Cs2LiNF6 in Fm-3m, external pressure of 6 GPa / HSE06 / lowest optical phonon at the zone centre (negative if imaginary): -428.4 cm⁻¹
Pb5SiC4 in R3m / r²SCAN+rVV10 / volume: 19.0 Å³ per atom
LiAlSiGeO6 in P2, (010)-plane biaxial strain: +1% / PBE0 / calculated band gap: 6.99 eV
Zn4InAlO7 in P6_3/mmc / HSE06@PBE / calculated smallest direct gap: 3.096 eV
Sn4TiSSe9 in P3m1 / PBEsol+DMFT / largest lasting moment of a d shell in the paramagnet: 0.000 μB / largest instantaneous moment of a d shell: 1.417 μB
B5AlN4As2 in R3 / HSE06+BSE / reflectance at 589 nm: 22.45 % / refractive index at 589 nm: 2.801
ZrIr in Pmma / vdW-DF3-opt2 / density of states within about 0.4 eV of the Fermi level: 0.711 states/eV per atom
IrCoNi4Al6 in I4mm / HSE06 / formation energy: -0.72 eV per atom
InSnAs in I4mm / PBEsol / density of states within about 0.2 eV of the Fermi level: 0.480 states/eV per atom / mean Fermi velocity: 9.871 10⁵ m/s
Fr2PdF6 in Fm-3m / HSE06 / calculated band gap: 4.58 eV
SrAg6As2 in P4/mmm / PBEsol / calculated band gap: 0.00 eV
antifluorite dimagnesium germanide in Fm-3m / PBEsol / onset of strong absorption (10 per μm): 1.718 eV / reflectance at 589 nm: 52.40 % / refractive index at 589 nm: 5.846 / extinction coefficient at 589 nm: 1.503 / refractive index at 193 nm: 0.429 / extinction coefficient at 193 nm: 2.108; vs experiment: refractive index = 3.9 (at 550 nm, approximate value)
ScPt2Hg in P4/mmm / WC+SOC / density of states within about 0.2 eV of the Fermi level: 0.526 states/eV per atom / mean Fermi velocity: 4.562 10⁵ m/s
Y4IrS3 in Cmmm / rSCAN (remark: doubtful: it includes the strain energy of another functional's geometry) / formation energy: -1.92 eV per atom
CdHgV2O6 in P1 / PBEsol / density: 4.681 g/cm³ / mean distance to the nearest neighbour: 1.812 Å
ε-tellurium(IV) iodide / rev-vdW-DF2 / electron effective mass: 1.05 electron masses